ZnIn4N4S (space group R3m), +2% biaxial strain in the (0001) plane
functional: BEEF-vdW
E(ε) − E(0): 8.912 meV per atom
mean in-plane stress σ<sub>∥</sub> (positive = tensile): 4.136 GPa

trigonal In<sub>2</sub>PAs (space group P3m1, no. 156), under biaxial strain of -2.4% in the (0001) plane
functional: DFT-PBEsol
E(ε) − E(0): 12.88 meV per atom
mean in-plane stress σ<sub>∥</sub> (positive = tensile): -3.300 GPa

Ga3B2P3Sb2 (space group R3m), +0.5% biaxial strain in the (0001) plane
functional: PET-OMAD-S (machine-learned potential)
E(ε) − E(0): 0.465 meV per atom
mean in-plane stress σ<sub>∥</sub> (positive = tensile): 0.791 GPa

rocksalt CdS (space group Fm-3m, no. 225), under biaxial strain of -1% in the (110) plane
functional: rVV10
E(ε) − E(0): 1.679 meV per atom
mean in-plane stress σ<sub>∥</sub> (positive = tensile): -1.288 GPa

TlSe-type InGaTe<sub>2</sub>, +2% equibiaxial strain in (110), other strain components zero
functional: DFT-PBEsol
E(ε) − E(0): 5.273 meV per atom
mean in-plane stress σ<sub>∥</sub> (positive = tensile): 1.400 GPa

orthorhombic AlBN<sub>2</sub> (space group Pmn2<sub>1</sub>, no. 31), under biaxial strain of +3% in the (100) plane
functional: PET-OMAD-S (machine-learned potential)
E(ε) − E(0): 26.45 meV per atom
mean in-plane stress σ<sub>∥</sub> (positive = tensile): 16.87 GPa

trigonal GaAlAs<sub>2</sub> (space group P3m1, no. 156), under biaxial strain of +1% in the (0001) plane
functional: r2SCAN+D3(BJ)
E(ε) − E(0): 2.520 meV per atom
mean in-plane stress σ<sub>∥</sub> (positive = tensile): 1.741 GPa

2H-YCuO2 (space group P63/mmc), -0.5% biaxial strain in the (0001) plane
functional: TM
E(ε) − E(0): 0.632 meV per atom
mean in-plane stress σ<sub>∥</sub> (positive = tensile): -0.955 GPa

cubic IrPdCuGa (space group F-43m, no. 216), under biaxial strain of -2% in the (001) plane
functional: PET-MAD-S 1.6 (machine-learned potential)
E(ε) − E(0): 4.502 meV per atom
mean in-plane stress σ<sub>∥</sub> (positive = tensile): -2.387 GPa

gray tin (Sn), under biaxial strain of +4.5% in the (001) plane
functional: GFN1-xTB (tight binding)
E(ε) − E(0): 24.37 meV per atom
mean in-plane stress σ<sub>∥</sub> (positive = tensile): 2.472 GPa

tetragonal RuIn<sub>3</sub> (space group P4<sub>2</sub>/mnm, no. 136), +2.4% [110] uniaxial strain
functional: DFT-r2SCAN
E(ε) − E(0): 5.250 meV per atom
stress along the uniaxial loading direction (positive for tension): 3.073 GPa

trigonal NaRhS<sub>2</sub> (space group P-3m1, no. 164), -1% [11-20] uniaxial strain
functional: DFT-r2SCAN
E(ε) − E(0): 0.734 meV per atom
stress along the uniaxial loading direction (positive for tension): -1.330 GPa

trigonal BaIrRhO<sub>6</sub> (space group P312, no. 149), -0.5% [0001] uniaxial strain
functional: DFT-HSE06
E(ε) − E(0): 0.100 meV per atom
stress along the uniaxial loading direction (positive for tension): -0.426 GPa

Ga4TeS3 (space group P3m1), -2.25% biaxial strain in the (0001) plane
functional: optB88-vdW
E(ε) − E(0): 8.553 meV per atom
mean in-plane stress σ<sub>∥</sub> (positive = tensile): -2.614 GPa

orthorhombic SnGe<sub>5</sub> (space group Imm2, no. 44), under biaxial strain of +3% in the (010) plane
functional: DFT-HSE06
E(ε) − E(0): 19.80 meV per atom
mean in-plane stress σ<sub>∥</sub> (positive = tensile): 4.069 GPa

Sc2MoAl2Ga (space group C2/m), +3.6% shear strain between [010] and [100]
functional: PET-OMAD-S (machine-learned potential)
E(ε) − E(0): 4.871 meV per atom
shear stress component: 2.544 GPa